Computed values

Crystal & Symmetry & Theory & Result \\
\hline
CeTe3 & Cmcm & rVV10 & E_f -0.97 eV atom⁻¹ \\
trirutile-type NiO6Ta2 & - & PBE0 & characteristic Debye temperature Θ 505 K \\